Simulation summary

Calculations on Ti3CoRu2Si3 in Amm2 with r2SCAN meta-GGA yield a computed bandgap energy of 0.00 eV.

With HSE06 hybrid DFT, we obtain for the Cu7Al3(110) surface in C2/m, No. 12 (14.3 Å slab) a density of states within about 0.2 eV of the Fermi energy of 0.228 states/eV per atom.

Calculations on Zr substituting for V in VSi2 in P3212 (1 in 9) with MACE-MPA-0 (machine-learned potential) yield a substitution energy of 0.53 eV.

Calculations on P_Zn in ZnN6 in C2, No. 5 (with 12.5% phosphorus) with DFT (PBEsol) (remark: doubtful: the cell isn't fully relaxed) yield a total spin magnetic moment of the cell of 1 μ_B and a maximum atom-resolved spin moment of 0.170 μ_B.

With DFT (PBEsol), we obtain for Ca substituting for Gd in GdVO4 in I41/amd (1 in 6) a substitution energy of 4.05 eV.

Calculations on neutral Li_Rh in Heusler LiRhGa2 (calculated in a cell of 64 atoms) with r2SCAN+rVV10+SOC yield a density of states within about 0.4 eV of the Fermi energy of 0.323 states/eV per atom.

Calculations on the MgGa3(111) surface in Pm-3m, No. 221 (4.8 Å slab) with BEEF-vdW yield a work function of 4.04 eV.

With DFT-LDA, we obtain for HfSnTaSe6 in R3, No. 146 (remark: doubtful: it includes the strain energy of another functional's geometry) a heat of formation of -0.77 eV atom⁻¹.

With DFT (PBEsol), we obtain for the ScIrGa2(110) surface in Cmcm, No. 63 (7.7 Å slab) a computed bandgap energy of 0.00 eV.

Calculations on Nb substituting for Cu in stannite Cu2HgSiTe4 in I-42m (1 in 8) with r2SCAN meta-GGA yield a lattice parameter a of 6.226 Å, a c of 11.86 Å, an average distance from the dopant site to its 4 nearest neighbors of 2.697 Å and a per-atom volume change ΔV/V_0 of 2.557 %.

Calculations on the BaAuGe(11-20) surface in P-6m2, No. 187 (4.4 Å slab) with HSE06 hybrid DFT yield a computed bandgap energy of 0.00 eV.

With GAM, we obtain for the (100) surface of BaZn2Al5 in Immm (8.5 Å film) a work function of 3.56 eV.